First-principles data

At the vdW-DF-cx level, a Vac<sub>Ge</sub><sup>×</sup> center (site 1 of 3) in tetragonal Ir<sub>5</sub>Ge<sub>7</sub> (I4mm) (36-atom host supercell, Ge-rich regime) (remark: doubtful: it includes the strain energy of another functional's geometry) shows a formation energy of 2.92 eV.
At the HSE06 level, the (100) facet of tetragonal IrNb<sub>8</sub> (I4/mmm) (19.4 Å thin film) shows a work function of 3.62 eV.
At the PBEsol level, orthorhombic CoIrNi<sub>5</sub>Ru<sub>5</sub> (Imm2) shows a density of states within about 0.4 eV of the Fermi level of 1.384 states/eV per atom, a spin polarisation near the Fermi level of -8.21 %, a largest spin moment on one atom of 1.436 μB and an energy of mixing from Ru5Ir6Co and Ru5Ni6Co in the Immm structure of 4.828 meV/atom.
According to r2SCAN, orthorhombic ZnRu<sub>2</sub>YLa (Imm2) has a lattice constant a of 4.332 Å, a lattice constant b of 5.698 Å and a lattice constant c of 8.369 Å.
According to r2SCAN, monoclinic Sn<sub>4</sub>Y<sub>3</sub>La (Cm) has a density of 6.348 g/cm³, a mean distance to the nearest neighbour of 3.091 Å, a lattice constant a of 9.148 Å, a lattice constant b of 8.689 Å, a lattice constant c of 6.230 Å and a β of the conventional cell of 111.5 °.
At the r2SCAN level, the (100) facet of tetragonal Al<sub>2</sub>ZnPtCa (I4mm) (8.2 Å thin film) shows a density of states within about 0.2 eV of the Fermi level of 0.582 states/eV per atom.
According to PET-MAD-S 1.6 (machine-learned potential), a N<sub>i</sub><sup>×</sup> center in orthorhombic W<sub>2</sub>CaB<sub>6</sub> (Immm) (27 atoms per supercell, pure elements as reference) has a formation energy of 1.54 eV.
According to HSE06, a Mg<sub>Li</sub> center in tetragonal BaLiOH (P4/nmm) (1 out of 8) has a calculated widest gap near the Fermi level of 3.349 eV and a calculated gap between filled and empty levels of 0.000 eV.
According to PBEsol, the (0001) surface of Fe3As (P63/mmc) (8.4 Å film) has a net magnetic moment of 1.59 μB per atom.
According to PBEsol, an Y<sub>Sr</sub> center in rhombohedral Ti<sub>4</sub>SrO<sub>8</sub> (R-3m) (1 out of 4) has a substitution energy of -0.03 eV.
At the r²SCAN+SOC level, the (100) facet of tetragonal SnLaMg (P4/nmm) (4.6 Å thin film) shows a work function of 3.20 eV.
According to r2SCAN, the (110) surface of TiCu2Ga (Fm-3m) (6.3 Å film) has a work function of 4.63 eV.